{"compound": "wurtzite AlN with substitutional Hf (4.17% of cations) and substitutional C (4.17% of anions)", "system": "cell and ions relaxed to zero stress, one Al46Hf2C2N46 SQS cell, single ferroelectric domain", "method": "LDA", "remark": "not checked against measurements", "C11 [GPa]": 381, "C12 [GPa]": 150, "C13 [GPa]": 115, "C33 [GPa]": 340, "C44 [GPa]": 116}
{"compound": "polar orthorhombic (Pca21) HfO2 with Mn on 6.25% of the cation sites and compensating vacancies on 3.12% of the O sites", "system": "stress-free, one quasi-random Hf30Mn2O62 cell, single domain, axis 1 the long one and 3 along the polarization as counted from fluorite", "method": "r2SCAN", "remark": "not checked against measurements", "C11 [GPa]": 352, "C22 [GPa]": 379, "C33 [GPa]": 388, "C23 [GPa]": 127, "C13 [GPa]": 107, "C12 [GPa]": 134}
{"compound": "anion-substituted WZ GaN ([As] = 8.33% of anions)", "system": "σ = 0, Ga48N44As4 supercell, monodomain", "method": "LDA", "remark": "not checked against measurements", "C11 [GPa]": 328, "C12 [GPa]": 124, "C13 [GPa]": 90, "C33 [GPa]": 371, "C44 [GPa]": 86}
{"compound": "scandium-doped wurtzite GaN (41.7% of cation sites)", "system": "(0001) thin film under -2% biaxial strain, one quasirandom Ga28Sc20N48 supercell, monodomain state", "method": "r2SCAN+rVV10", "remark": "not checked against measurements", "C11 [GPa]": 289, "C12 [GPa]": 154, "C13 [GPa]": 134, "C33 [GPa]": 256, "C44 [GPa]": 64}
{"compound": "wurtzite GaN alloyed with Zn and Nb at 8.33% and 4.17% of the cation sites, respectively", "system": "cell and ions relaxed to zero stress, one Ga42Zn4Nb2N48 SQS cell, single ferroelectric domain", "method": "r2SCAN+rVV10", "remark": "not checked against measurements", "C11 [GPa]": 340, "C12 [GPa]": 135, "C13 [GPa]": 104, "C33 [GPa]": 368, "C44 [GPa]": 89}
{"compound": "wurtzite GaN with Zn on 16.7% of the cation sites and Ge on 16.7% of the cation sites", "system": "stress-free, one quasi-random Ga32Zn8Ge8N48 cell, single domain", "method": "LDA", "remark": "not checked against measurements", "C11 [GPa]": 346, "C12 [GPa]": 134, "C13 [GPa]": 100, "C33 [GPa]": 388, "C44 [GPa]": 90}
{"compound": "wurtzite ZnO with Ca on 25% of the cation sites", "system": "(0001) film at +1% biaxial strain, one quasi-random Zn36Ca12O48 cell, single domain", "method": "LDA", "remark": "not checked against measurements", "C11 [GPa]": 183, "C12 [GPa]": 120, "C13 [GPa]": 105, "C33 [GPa]": 137, "C44 [GPa]": 38}
{"compound": "polar orthorhombic (Pca21) ZrO2 with Gd on 12.5% of the cation sites, Si on 6.25% of the cation sites and compensating vacancies on 3.12% of the O sites", "system": "stress-free, one quasi-random Zr26Gd4Si2O62 cell, single domain, axis 1 the long one and 3 along the polarization as counted from fluorite", "method": "PBEsol", "remark": "not checked against measurements; the polar phase is strongly distorted", "C11 [GPa]": 279, "C22 [GPa]": 342, "C33 [GPa]": 329, "C23 [GPa]": 116, "C13 [GPa]": 101, "C12 [GPa]": 118}
{"compound": "polar orthorhombic (Pca21) ZrO2 with Al on 3.12% of the cation sites and F on 1.56% of the anion sites", "system": "no applied stress, random alloy modelled by one Zr31AlO63F SQS, single-domain, axis convention: 1 the longest axis, 3 parallel to P on the fluorite-referenced branch", "method": "LDA", "remark": "not checked against measurements", "C11 [GPa]": 382, "C22 [GPa]": 387, "C33 [GPa]": 374, "C23 [GPa]": 132, "C13 [GPa]": 121, "C12 [GPa]": 155}
{"compound": "wurtzite Al0.67Sc0.33N alloyed with Zn and Ti at 8.33% and 8.33% of the cation sites, respectively", "system": "cell and ions relaxed to zero stress, one Al24Sc16Ti4Zn4N48 SQS cell, single ferroelectric domain", "method": "HSE06", "remark": "not checked against measurements", "C11 [GPa]": 293, "C12 [GPa]": 150, "C13 [GPa]": 134, "C33 [GPa]": 168, "C44 [GPa]": 99}
{"compound": "yttrium-doped wurtzite GaN (33.3% of cation sites)", "system": "(0001) thin film under -1% biaxial strain, one quasirandom Ga32Y16N48 supercell, monodomain state", "method": "r2SCAN", "remark": "not checked against measurements", "C11 [GPa]": 237, "C12 [GPa]": 128, "C13 [GPa]": 119, "C33 [GPa]": 226, "C44 [GPa]": 56}
{"compound": "polar orthorhombic (Pca21) HfO2 with Sn on 3.12% of the cation sites", "system": "no applied stress, random alloy modelled by one Hf31SnO64 SQS, single-domain, axis convention: 1 the longest axis, 3 parallel to P on the fluorite-referenced branch", "method": "LDA", "remark": "not checked against measurements", "C11 [GPa]": 423, "C22 [GPa]": 417, "C33 [GPa]": 401, "C23 [GPa]": 139, "C13 [GPa]": 131, "C12 [GPa]": 170}
{"compound": "wurtzite AlN alloyed with Li and P at 4.17% and 4.17% of the cation sites, respectively", "system": "cell and ions relaxed to zero stress, one Al44Li2P2N48 SQS cell, single ferroelectric domain", "method": "LDA", "remark": "not checked against measurements", "C11 [GPa]": 375, "C12 [GPa]": 137, "C13 [GPa]": 108, "C33 [GPa]": 349, "C44 [GPa]": 111}
{"compound": "wurtzite AlN with Sr on 8.33% of the cation sites and Ti on 8.33% of the cation sites", "system": "stress-free, one quasi-random Al40Sr4Ti4N48 cell, single domain", "method": "PBEsol", "remark": "not checked against measurements", "C11 [GPa]": 302, "C12 [GPa]": 132, "C13 [GPa]": 111, "C33 [GPa]": 277, "C44 [GPa]": 89}
{"compound": "wurtzite ZnO with Li on 16.7% of the cation sites and Sc on 16.7% of the cation sites", "system": "stress-free, one quasi-random Zn32Li8Sc8O48 cell, single domain", "method": "LDA", "remark": "not checked against measurements", "C11 [GPa]": 178, "C12 [GPa]": 115, "C13 [GPa]": 101, "C33 [GPa]": 137, "C44 [GPa]": 41}
{"compound": "wurtzite AlN with Zr on 6.25% of the cation sites and compensating vacancies on 2.08% of the cation sites", "system": "(0001) film at +3% biaxial strain, one quasi-random Al44Zr3N48 cell, single domain", "method": "r2SCAN+rVV10", "remark": "not checked against measurements", "C11 [GPa]": 323, "C12 [GPa]": 106, "C13 [GPa]": 111, "C33 [GPa]": 234, "C44 [GPa]": 126}